First-principles data

According to transition-state theory on rev-vdW-DF2//r2SCAN+rVV10 (no better than guessing on published processes), the initial uptake of tetrakis(dimethylamido)hafnium with no inhibitor on Si0.5Ge0.5(100), with OH on each dimer's Si and H on its Ge, on alternate sides of the row versus amorphous HfO2 with 6.7 OH per nm² (P_prec = 10 Pa) (remark: this method missed its lab check on sticking probabilities; first steps on ideal surfaces, not a film's selectivity; one patch of a glass that a learned potential made; this approach missed its lab check on selectivity; uptake on hydroxylated SiGe may be too high) has a log10 of the uptake rate on hydroxylated SiGe over that on HfO2 at 150 °C of 0.0, a log10 of the uptake rate on hydroxylated SiGe over that on HfO2 at 250 °C of 0.0 and a log10 of the uptake rate on hydroxylated SiGe over that on HfO2 at 350 °C of 0.2.